DFT results

Compound  Space group  System  Functional  Remark  Result  experiment
rhombohedral Ba2O6SrTe  R-3, #148  -  DFT-r2SCAN  -  volume per atom 16 Å³ per atom  -
BaIn2Sb4  Pnma  -  DFT-r2SCAN  -  total magnetic moment per atom 0.0 μ_B/atom  -
hexagonal AgLa3S7Si  P63, #173  -  DFT-r2SCAN  -  bulk modulus B 67 GPa  -
monoclinic Mg2Ni3O8 (magnesium nickel oxide)  C2/m, #12  -  Boltzmann equation in r2SCAN+U  -  proportion of κ_lat due to intermode phonon tunnelling at 300 K (Boltzmann transport, r²SCAN+U) 1.38 %; κL,max/κL,min at 300 K from the r²SCAN+U phonon BTE 1.92; κ_lat along the lowest-conductivity axis (T = 300 K, BTE, r²SCAN+U) 15.69 W m-1 K-1; mean fractional linewidth ⟨Γ/ω⟩ at T = 300 K from the r2SCAN+U phonon Boltzmann equation 0.77 %; κl,avg (300 K, phonon BTE, r2SCAN+U) 25.15 W m-1 K-1  -
monoclinic Cu2HgS2Se2Sn  C2, #5  -  HSE06 with spin-orbit coupling  -  single-axis share of the spin texture at the conduction band minimum in HSE06 68 %; HSE06 spin splitting at the conduction band minimum 1 meV; bandgap calculated using HSE06 with SOC 0.41 eV; proportion of spin along one axis at the top of the valence band (HSE06 functional) 99 %; HSE06 spin-splitting energy ΔE at the VBM 27 meV; spin-orbit split-off energy ΔSO (HSE06) 0.106 eV  -
InSiSe3  P-31m  -  DFT-HSE06  -  theoretical direct band gap 2.05 eV  -
monoclinic intermetallic LiMgAg4  C2/m, #12  (001) surface plane  DFT-r2SCAN  -  surface energy 0.9 J/m²  -
triclinic AgCu6Mo5O24V  P1, #1  -  r2SCAN+U  -  bulk modulus B 68 GPa  -
Zr4FeCo  I422  -  DFT-r2SCAN  -  maximum local magnetic moment 1.49 μB; magnetization 0.00 T; magnitude of the spin polarisation of the Fermi-level density of states 0.00 %  -
BaRuO4  I41/a  temperature: 300  Boltzmann equation in the hybrid HSE06  without scattering by spins  average κL at 300 K (HSE06, BTE) 1.53 W m-1 K-1; κL along the lowest-κ direction at 300 K (HSE06, BTE) 1.32 W m-1 K-1; max-to-min anisotropy ratio of the phonon thermal conductivity at 300 K from HSE06 BTE calculations 1.24  -
LuCu4Be  R3m  -  DFT-r2SCAN  -  bulk modulus B 129 GPa  -
monoclinic AgMgInSe3 (silver magnesium indium selenide)  Cm, #8  -  r2SCAN+rVV10  -  lattice thermal conductivity along the a axis at 300 K from the Boltzmann transport equation with r2SCAN 1.05 W m-1 K-1; component of the lattice thermal conductivity tensor along b at 300 K (DFT-r2SCAN, BTE) 1.50 W m-1 K-1; c-axis lattice thermal conductivity at 300 K from the Boltzmann transport equation with r2SCAN 0.95 W m-1 K-1; thermal-conductivity-weighted median phonon mean free path at 300 K from r2SCAN BTE calculations 14.5 nm; lattice contribution to the thermal conductivity at 300 K (directional average, single isotope per element, r2SCAN + BTE) 1.18 W m-1 K-1; relative weight of four-phonon processes in the scattering of heat-conducting phonons at 300 K (r2SCAN Boltzmann transport) 38.0 %  -
monoclinic Mg3SeTe2  Cc, #9  -  perturbation theory (r2SCAN)  -  electronic relative permittivity εel provided to AMSET 4.8  -
cubic Sc4C3 (scandium carbide)  I-43d, #220  wavelength: 850, thickness: 800, diameter: 10, bias: 2.8, gap: HSE06, bands: hse06, electron mobility: 120  HSE06, without spin-orbit coupling  with an input set by hand  theoretical band gap energy Eg of the photodiode material 0.97 eV  -
triclinic B2ClLaO4  P-1, #2  -  r2SCAN+rVV10  -  thermal-conductivity-weighted median phonon mean free path at 300 K from r2SCAN BTE calculations 6.6 nm; lattice contribution to the thermal conductivity at 300 K (directional average, single isotope per element, r2SCAN + BTE) 4.28 W m-1 K-1; relative weight of four-phonon processes in the scattering of heat-conducting phonons at 300 K (r2SCAN Boltzmann transport) 11.0 %  -
monoclinic Ti6In2O (titanium indium oxide)  C2/m, #12  -  r2SCAN+DMFT at 600 K with no U on the anions, paramagnetic, from the conductivity under 0.5 eV  -  DMFT plasma frequency from the optical conductivity below 0.5 eV 3.47 eV  -
orthorhombic CuCrTiSe4 (copper chromium titanium selenide)  Imma, #74  -  r2SCAN, with independent particles  -  365 nm k value of the film 1.86; optical constant n of the film at a wavelength of 365 nm 2.85  -
orthorhombic GaO5ScSr2  -  -  DD-RSH-CAM with spin-orbit coupling  -  theoretical energy by which the lowest direct gap exceeds the band gap with the DD-RSH-CAM functional 0.00 eV  -
orthorhombic intermetallic YFe5Ga7  Imm2, #44  (011) surface plane  DFT-r2SCAN  -  surface energy 1.6 J/m²  -
triclinic Nb2Te9 (niobium telluride)  P-1, #2  temperature: 300, bands: hse06, carriers: holes, doping: 19  AMSET without the carriers' screening of phonons (r2SCAN's bands fitted to HSE06's, with spin-orbit coupling)  -  AMSET-predicted Seebeck coefficient α at nh = 10¹⁹ cm⁻³ and T = 300 K 385 uV/K; maximum p-type power factor at 300 K from AMSET 3.5 μW/(cm K²); AMSET best-axis power factor S²σ at optimal hole doping at 300 K 5.3 μW/(cm K²); p-type power factor anisotropy at 300 K (AMSET, best-axis peak over worst-axis value at the same doping) 2.4; dimensionless figure of merit at 300 K, optimized over hole concentration, for an assumed phonon thermal conductivity 0.10  -
orthorhombic intermetallic Ag7Al3  Amm2, #38  -  DFT-r2SCAN  -  volume per atom 17 Å³ per atom  -
orthorhombic intermetallic Tm3Ru  Pnma, #62  -  DFT-r2SCAN  -  shear elastic modulus 33 GPa; Young's modulus (Y) 85 GPa  -
orthorhombic intermetallic LaNi2Al3  Cmcm, #63  -  r2SCAN with the coupling to phonons  -  r2SCAN electronic specific heat coefficient γ, including any spin-orbit correction 7.47 mJ/(mol K²)  -
triclinic Bi14WO24 (bismuth tungsten oxide)  P1, #1  -  r2SCANh, of the electrons alone, at long wavelengths  -  birefringence 0.017; optical refractive index 2.194  -
tetragonal GdAuTe2 (gadolinium gold telluride)  P-421m, #113  -  DFT-r2SCAN  the magnetic order is undecided  total magnetic moment per atom 0.0 μ_B/atom  -
Sc5GeS4  I4/m  -  DFT-r2SCAN  -  300 K resistivity of 8-nm-wide square nanowires from r2SCAN, corrected for spin-orbit interaction where applicable 33.7 uOhm cm; τ_Drude (300 K, r2SCAN, SOC-corrected where applicable) 8.6 fs; phonon-limited resistivity at 77 K from the Ziman formula (r2SCAN, including any spin-orbit correction) 2.81 uOhm cm; ħω_p (r2SCAN, incl. any SOC correction) 4.81 eV; relative increase in electron-phonon resistivity with temperature at 300 K in r²SCAN (spin-orbit correction included, if any) 0.381 % per K; resistivity anisotropy ρ_max/ρ_min 1.07  -
rock-salt OSr  -  -  DFT-HSE06  -  ΔHf -2.8 eV atom⁻¹  formation enthalpy = -141.2 kcal/mol (heat of oxidation per mole of metal)
orthorhombic Ti3W2O12 (titanium tungsten oxide)  Pbcn, #60  -  r2SCAN, Reuss's bound at 300 K  -  Reuss bulk modulus KR at 300 K (r2SCAN) 58.5 GPa  -
thoreaulite (O6SnTa2)  -  -  DFT-r2SCAN  -  r2SCAN electronic dielectric constant 5.63  -
tetragonal GdSnTe (gadolinium tin telluride)  P4/nmm, #129  -  r2SCAN+rVV10  -  density ρ 7.88 g/cm3; ΔE vs. competing phases 9 meV per atom; atomization energy per atom 4.55 eV atom⁻¹; density of states at the Fermi level 0.47 per eV per atom  -
monoclinic LaMoO4 (lanthanum molybdenum oxide)  C2/c, #15  (010) surface plane  DFT-r2SCAN  -  ionization potential (IP) 3.9 eV  -
ScNi4As2  P42/mnm  (201) surface, no spin  DFT-r2SCAN  -  work function 4.5 eV  -